amorphous InGaZnO4 with a low mass density of 5.53 g cm⁻³, non-defective cell, melt-quench realization 8 by r2SCAN ΔSCF (remark: such values missed their lab check; a learned potential made the glass) => change in the mean O 1s − In 3d binding energy difference relative to crystalline In2O3 0.22 eV, change in the average O 1s − Ga 2p binding energy difference relative to crystalline β-Ga2O3 -0.32 eV, change in the mean O 1s − Zn 2p binding energy difference relative to crystalline ZnO -0.20 eV